At the RPBE on r2SCAN geometries level, dissolved Mo in IrSi (Pnma) (rich limits set by the pure elements or spontaneous vacancies, ignoring other compounds) (remark: the same calculation in r2SCAN missed its lab check; this route is in doubt) shows an equilibrium E_a for Ir-vacancy-assisted diffusion from the ground-state site, Ir-rich of 4.44 eV and an equilibrium activation energy for diffusion by the Ir vacancy mechanism, relative to its most stable site (Si-rich limit) of 2.78 eV.